Calculated properties

The (001) surface of IrAsTe (P2₁3) (12.3 Å film) was studied in HISS, where its ionization potential (IP) equals 5.44 eV. A nanosheet of CoAlCl₆ was studied in GGA-PBEsol, where its ionization potential (IP) equals 6.78 eV. A sheet of 2H-SnS2 (P-3m1) (3 layers) was studied in PBEsol+D3, where its ionization potential (IP) equals 6.39 eV. In experiments on SnS2 (P-3m1), the ionisation energy is 6.44 eV (single crystal, 300 K, slight surface contamination, possible band bending, XPS). The (11-20) surface of NaAg2TlSe2 (P-3m1) (4.5 Å film) was studied in HISS+SOC, where its ionization potential (IP) equals 4.93 eV. Within HSE06, the (110) surface of Rb₂PdF₃Cl (Amm2) (7.1 Å film) is found to have an ionization potential (IP) of 6.14 eV. Within r²SCAN, the (110) surface of Sr₂P₂O₇ (C2/m) (17.0 Å film) is found to have an ionization potential (IP) of 5.67 eV. The (100) surface of CsNaTe (P4/nmm) (13.1 Å film) was studied in HISS, where its ionization potential (IP) equals 4.40 eV. Within HSE06, the (010) surface of PtPdTe₂Se₂ (Pc) (6.5 Å film) is found to have an ionization potential (IP) of 5.57 eV.